* AgAu2PdIn2 (space group P3m1): r2SCAN crystal density 12.72 g/cm3, avg. NN distance r_NN 2.812 Å, unit-cell parameter a 4.631 Å, unit cell dimension c 5.889 Å, average distance from the Pd site to its 14 nearest neighbors 3.053 Å
* Sr2CdBi2 (space group Cmc2_1): PBEsol crystal density 6.856 g/cm3, avg. NN distance r_NN 3.105 Å, unit-cell parameter a 4.862 Å, cell length b 18.04 Å, unit cell dimension c 7.793 Å, average distance from the Cd site to its 4 nearest neighbors 2.992 Å
* InGaAl4Bi2Sb4 (space group Cm): HSE06 crystal density 5.334 g/cm3, avg. NN distance r_NN 2.690 Å, unit-cell parameter a 23.07 Å, cell length b 4.446 Å, unit cell dimension c 7.707 Å, β angle of the conventional unit cell 109.4 °
* Rb3TaSeTe3 (space group R3m): PBEsol crystal density 4.666 g/cm3, avg. NN distance r_NN 2.821 Å, unit-cell parameter a 12.39 Å, unit cell dimension c 7.219 Å, average distance from the Rb site to its 5 nearest neighbors 3.591 Å
* TaW3Se8 (space group Pmm2): r2SCAN+D3(BJ) crystal density 9.053 g/cm3, avg. NN distance r_NN 2.539 Å, unit-cell parameter a 3.338 Å, cell length b 12.95 Å, unit cell dimension c 5.787 Å, average distance from the Ta site to its 6 nearest neighbors 2.566 Å
* Cr6IrRh (space group Pm-3), -1% biaxial strain in the (001) plane: r2SCAN crystal density 10.51 g/cm3, avg. NN distance r_NN 2.336 Å, d_min(Ir–first shell) 2.552 Å, maximum first-shell Ir–neighbour separation r_max 2.578 Å, perpendicular strain ε_⊥ along the (001) normal 0.840 %
* GeZnSi2O6 (space group P3m1): r2SCAN crystal density 4.719 g/cm3, avg. NN distance r_NN 1.812 Å, unit-cell parameter a 3.134 Å, unit cell dimension c 12.00 Å, average distance from the Ge site to its 6 nearest neighbors 2.304 Å
* Mo2Se (space group P-3m1): r2SCAN+rVV10 crystal density 9.104 g/cm3, avg. NN distance r_NN 2.563 Å, unit-cell parameter a 3.094 Å, unit cell dimension c 17.88 Å, average distance from the Mo site to the atoms in its nearest-neighbour shell 2.645 Å